Computed values

1. La₆In₂GaGe in No. 22: DFT (r2SCAN) unit-cell edge length a 7.343 Å, cell parameter along the b axis 9.709 Å, c-axis lattice parameter 16.94 Å, calculated density 6.630 g/cm^3, average nearest-neighbor distance 3.130 Å
2. Al₃Sb₂As in No. 63, +2.4% [001] uniaxial strain: DFT (r2SCAN) unit-cell edge length a 12.02 Å, cell parameter along the b axis 6.874 Å, c-axis lattice parameter 6.353 Å, calculated density 5.055 g/cm^3, average nearest-neighbor distance 2.708 Å, smallest first-neighbour distance of arsenic 2.611 Å